Calculated properties

CaYAgS3 (space group P21/m) was studied in HSE06, where its V/N equals 22.3 Å³ per atom.